DFT results

## surface step TaF₅* + AlCl₃* → AlCl₃F* + TaF₄* on the aluminum-terminated (110) face of Al₃Ta
rev-vdW-DF2 results
Ta-F distance in the transition state (breaking bond): 2.83 Å
F-Al distance in the transition state (forming bond): 2.62 Å
magnitude of the transition state's imaginary frequency (rigid slab): 119 cm-1
net Bader charge on the adsorbate in the transition state: -3.32 e
zero-point correction to the forward barrier: -0.02 eV

## Ta(NH₂)F₄* → Ta(NH₂)F₃* + F* on the N-terminated ε-TaN(10-11) surface
rev-vdW-DF2 results
Ta-F distance in the transition state (breaking bond): 2.70 Å
magnitude of the transition state's imaginary frequency (rigid slab): 93 cm-1
net Bader charge on the adsorbate in the transition state: -0.78 e
zero-point correction to the forward barrier: -0.02 eV